intermetallic Li2BaCd4 (space group I4/mmm) | r2SCAN | net spin moment: 0.00 μ_B/atom
intermetallic Sc4Zr2Tc3Al3 (space group P-3m1) | r2SCAN | heat of formation: -0.43 eV atom⁻¹
Bi1 La2 N1 O3 Te1 Th2 (space group Pmm2) | HSE06 | heat of formation: -2.70 eV atom⁻¹
As2 Cu1 Te2 (space group R-3m) | rev-vdW-DF2 | net spin moment: 0.00 μ_B/atom
Al2 Ge2 O7 (space group P2/m) | r2SCAN | mean sound velocity (Debye average): 5.45 km/s | longitudinal sound velocity along the fastest direction: 10.06 km/s | slowest speed of sound in any crystal direction: 3.92 km/s | polycrystalline specific acoustic impedance ρv_L: 42.7 MRayl | κ_min (Cahill, 300 K): 1.59 W/m·K
intermetallic LuPd2Ag2 (space group Cmmm) | r2SCAN | net spin moment: 0.00 μ_B/atom
Mg2Ti3O8 (space group P-1) | PBE0 | theoretical band gap: 5.74 eV
B1 C9 Li2 (space group Amm2) | r2SCAN | heat of formation: -0.12 eV atom⁻¹
O7 P1 Sm3 (space group C2/m), temperature: 300 | Boltzmann equation in r2SCAN | mean relative phonon linewidth at room temperature (r2SCAN): 1.8 % | ratio of coherence conductivity κc to total lattice thermal conductivity κL at room temperature (BTE with the r2SCAN functional): 21.35 %
hafnium titanate (space group I4_1md) | PBE0 | net spin moment: 0.00 μ_B/atom
Cu3 Ge1 Te2 (space group P6_3/mmc) | r2SCAN | volume per atom: 20.5 Å3/atom
ScTi4N5 (space group Immm), (105) surface | r2SCAN | specific surface energy: 1.46 J/m²
As3 In4 Sb1 (space group P-43m) | r2SCAN+rVV10 | volume per atom: 29.7 Å3/atom
CaIn2S4 (space group Fd-3m), (100) surface | r2SCAN (remark: may be polar) | specific surface energy: 0.65 J/m²
IOCl (space group R-3) | HSE06+D3 | heat of formation: -0.11 eV atom⁻¹
AuGaI4 (space group I-4) | r2SCAN | theoretical band gap: 2.29 eV
strontium mercury germanide (Sr2HgGe) (space group Fm-3m), temperature: 300 | Boltzmann equation in PET-MAD, on a structure that the potential relaxed and DFT didn't | average phonon broadening relative to mode frequency at room temperature from the BTE with a machine-learning force field: 11.62 %
In3 S1 Te2 (space group Imm2) | r2SCAN | elastic shear modulus: 13 GPa | Young's modulus of elasticity: 36 GPa
Si3N4 (space group P-43m) | r2SCAN | heat of formation: -1.03 eV atom⁻¹; vs observed: Si3N4 (β, P63): formation enthalpy = -827.8 kJ/mol
As3 Cu1 K3 Li1 Si1 (space group P2_1/m), (001) facet | r2SCAN+rVV10 | specific surface energy: 0.46 J/m²
D024 ZrPd3 (space group P63/mmc) | r2SCAN+rVV10 | density: 10.78 g/cm³ | energy relative to the most stable decomposition products: -146 meV/atom | atomization energy per atom: 5.68 eV atom⁻¹ | DOS at EF: 0.191 per eV per atom
F2 O4 Zn5 (space group Amm2) | r2SCAN | density: 4.87 g/cm³ | energy relative to the most stable decomposition products: 132 meV/atom | atomization energy per atom: 3.63 eV atom⁻¹
magnesium zinc nitride (Mg19Zn8N18) (space group P31m) | r2SCAN | density: 3.75 g/cm³ | energy relative to the most stable decomposition products: 30 meV/atom | atomization energy per atom: 3.57 eV atom⁻¹
lead uranium oxide (PbU2O2) (space group I4/mmm), (101) facet | r2SCAN | specific surface energy: 0.98 J/m²